Simulation summary

A neutral N vacancy (next to 2 Al) in InAl2N3 [Imm2] (54-atom cell, from the pure elements) was studied in MACE-MPA-0+D3(BJ) (machine-learned potential), where its E_form equals 2.8 eV.

A neutral Si vacancy in BaCuSi [P213] (24-atom cell, from the pure elements) was studied in GGA-PBEsol, where its E_form equals 1.5 eV.

Within HSE, a neutral O interstitial in Zr4TaNb3N8 [Amm2] (32-atom cell, from the pure elements) (remark: doubtful: it includes the strain energy of another functional's geometry) is found to have an E_form of -0.1 eV.

Within SevenNet-l3i5 (machine-learned potential), a neutral fluorine vacancy defect (Vac_{F}) in SrSnF6 [P312] (24-atom supercell, elemental reference states) is found to have an E_form of 4.5 eV.

A neutral antimony vacancy defect (Vac_{Sb}) in Cu2MnSbS4 [I-42m] (32-atom supercell, elemental reference states) was studied in GGA-PBEsol, where its E_form equals 0.7 eV.

A neutral tin self-interstitial (Sn_{i}) in Zr3SnTe8 [P6_3mc] (24-atom supercell, elemental reference states) was studied in r2SCAN+D3(BJ), where its E_form equals -0.8 eV.

Within r2SCAN+SOC, a neutral gallium vacancy defect (Vac_{Ga}) (next to 1 Fe, 9 Ga and 1 Mn) in MnFeGa12 [Amm2] (28-atom supercell, elemental reference states) (remark: doubtful: a label or description may not fit the structure that was computed) is found to have an E_form of -0.5 eV.

Within SevenNet-0 (machine-learned potential), a neutral F interstitial in Ga6AsSb5 [C2] (36-atom cell, from the pure elements) is found to have an E_form of -2.0 eV.

Within r²SCAN, a neutral zirconium vacancy defect (Vac_{Zr}) (15-fold site) in Zr2TiPtSi4 [Pm] (32-atom supercell, elemental reference states) is found to have an E_form of 2.8 eV.

Within LAK, a neutral Hg vacancy (site 2 of 3) in CdHgTe2 [Pm] (24-atom cell, from the pure elements) (remark: doubtful: it includes the strain energy of another functional's geometry) is found to have an E_form of 1.1 eV.

Neutral argon at an interstitial site (Ar_{i}) in K3BP2 [C2/c] (24-atom supercell, elemental reference states) was studied in SOGGA (remark: doubtful: it includes the strain energy of another functional's geometry), where its E_form equals 0.9 eV.

Within MACE-MPA-0 (machine-learned potential), a neutral Pd interstitial in BaPdBiSb [P21/m] (32-atom cell, from the pure elements) is found to have an E_form of -0.3 eV.

A neutral nitrogen self-interstitial (N_{i}) in InGa6AlN8 [P3m1] (48-atom supercell, elemental reference states) was studied in HSE (remark: doubtful: it includes the strain energy of another functional's geometry), where its E_form equals 4.5 eV.

A neutral titanium-on-molybdenum antisite defect (Ti_{Mo}) (next to 7 Nb and 1 Ti) in TiNb5Mo6 [Immm] (24-atom supercell, elemental reference states) was studied in OFR2 (remark: doubtful: it includes the strain energy of another functional's geometry), where its E_form equals 0.1 eV.

Within PBEsol+D3, a neutral antimony vacancy defect (Vac_{Sb}) (site 2 of 4) in In3AsSb2 [P3m1] (36-atom supercell, elemental reference states) (remark: doubtful: it includes the strain energy of another functional's geometry) is found to have an E_form of 2.2 eV.

Within GGA-PBEsol, a neutral tungsten vacancy defect (Vac_{W}) (next to 3 Ti and 11 W) in TiW6 [R-3m] (in the titanium-rich limit, using a cell of 28 atoms) is found to have an E_form of 4.7 eV.